| crystal | symmetry | case | functional | remark | magnetic moment per atom [Bohr magnetons per atom] | experiment |
|---|---|---|---|---|---|---|
| lithium manganese arsenate | I$\bar{4}$ | - | PBE+U | - | 0.7 | - |
| CuRh | P$\bar{6}$m2 | -2% (0001) biaxial strain | DFT (PBEsol) | doubtful | 0.0 | - |
| CrGeO$_4$Rb | P6$_3$ | - | PBE+U | - | 0.0 | - |
| Ge$_2$Te$_5$V$_2$ | P$\bar{3}$m1 | - | DFT (r2SCAN) | - | 0.5 | - |
| Ca$_6$Cr$_5$O$_{15}$ | P1 | - | PBE+U | - | 0.1 | - |
| Mn3Ge | P63/mmc | - | AM05 | - | 1.1 | Mn3Ge (D0_22, I4/mmm): saturation moment per atom = 0.23 μB (298 K, composition Mn3.4Ge) |
| CGaGeV | P3m1 | under 1.5 GPa | DFT (PBEsol) | doubtful | 0.2 | - |
| iron | Im$\bar{3}$m | - | DFT-LDA | - | 2.0 | saturation moment per atom = 2.22 μB (bulk) |
| Ti2VS2Se4 | P3m1 | - | DFT-LDA | - | 0.1 | - |
| Ag$_4$Cr$_3$LiO$_8$ | R$\bar{3}$m | - | DFT (r2SCAN) | - | 0.4 | - |
| vanadium(III) oxychloride | - | 2D sheet, biaxial strain ε$_∥$ = +1.2% | DFT (PBEsol) | - | 0.7 | - |
| AuMnSb | P4/nmm | - | DFT-LDA | - | 0.0 | - |